{"formula": "Zr2Ta2GaB6(10-13) surface", "sg": "P3m1", "xc": "r²SCAN", "surface energy γ [J/m²]": 2.46}
{"formula": "ZB GaAs(100) surface", "experiment": "GaAs (zinc-blende, F-43m): surface energy 0.86 J/m² ((110) face)", "xc": "r²SCAN", "surface energy γ [J/m²]": 0.97}
{"formula": "ZnIn2SnP4", "sg": "I-42m", "case": "(101) surface", "xc": "r²SCAN", "surface energy γ [J/m²]": 0.84}
{"formula": "ZnIn2SnN4(010) surface", "sg": "Pmn21", "xc": "r²SCAN", "surface energy γ [J/m²]": 1.50}
{"formula": "MgHg2ZnS4", "sg": "Pmn21", "case": "(120) surface", "xc": "r²SCAN", "surface energy γ [J/m²]": 0.30}
{"formula": "HfTi3O(100) surface", "sg": "Pm-3m", "xc": "PBEsol", "surface energy γ [J/m²]": 1.74}
{"formula": "NbV2W7(012) surface", "sg": "P2/m", "xc": "r²SCAN", "surface energy γ [J/m²]": 3.50}
{"formula": "Li3Zn2Be8B3O16", "sg": "P-4", "case": "(104) surface", "xc": "r²SCAN", "remark": "may be polar", "surface energy γ [J/m²]": 1.32}
{"formula": "Ta3Re3Co2B(21-31) surface", "sg": "P-62m", "xc": "r²SCAN", "surface energy γ [J/m²]": 3.22}
{"formula": "Hf4Ga2N(110) surface", "sg": "P4/mmm", "xc": "r²SCAN", "surface energy γ [J/m²]": 1.59}
{"formula": "ErPt6Ga", "sg": "P4/mmm", "case": "(113) surface", "xc": "r²SCAN", "surface energy γ [J/m²]": 1.79}
{"formula": "Hf6NiGaSb(12-30) surface", "sg": "P-6", "case": "spin-unpolarized", "xc": "r²SCAN", "surface energy γ [J/m²]": 1.95}
{"formula": "Zr3P", "sg": "I-4", "case": "(130) surface", "xc": "r²SCAN", "surface energy γ [J/m²]": 1.86}
{"formula": "Hf3P(312) surface", "sg": "I-4", "xc": "r²SCAN", "surface energy γ [J/m²]": 2.13}
{"formula": "NbW9(10-2) surface", "sg": "P2/m", "xc": "r²SCAN", "surface energy γ [J/m²]": 3.65}
{"formula": "BaNb4O11(10-10) surface", "sg": "P6322", "xc": "r²SCAN", "surface energy γ [J/m²]": 0.87}
{"formula": "Ta3P", "sg": "I-4", "case": "(100) surface", "xc": "r²SCAN", "surface energy γ [J/m²]": 2.68}
{"formula": "CaErIr2", "sg": "P4/mmm", "case": "(001) surface", "xc": "r²SCAN", "surface energy γ [J/m²]": 1.54}
{"formula": "Ti3MoN(210) surface", "sg": "Pm-3m", "xc": "r²SCAN", "surface energy γ [J/m²]": 2.45}
{"formula": "Y3Ni2RuAl3(11-21) surface", "sg": "P-62m", "case": "spin-unpolarized", "xc": "r²SCAN", "surface energy γ [J/m²]": 1.37}
{"formula": "HgCd2ZnS4", "sg": "Pmn21", "case": "(120) surface", "xc": "r²SCAN", "surface energy γ [J/m²]": 0.36}
{"formula": "ordered IrGa0.5Al0.5(001) surface", "sg": "P4/mmm", "xc": "PBEsol", "surface energy γ [J/m²]": 1.70}
{"formula": "Tl2Ge2O7", "sg": "Fd-3m", "case": "(111) surface", "xc": "r²SCAN", "remark": "may be polar", "surface energy γ [J/m²]": 1.22}
{"formula": "Zr3W2GaC4(20-21) surface", "sg": "P63/mmc", "xc": "r²SCAN", "surface energy γ [J/m²]": 2.48}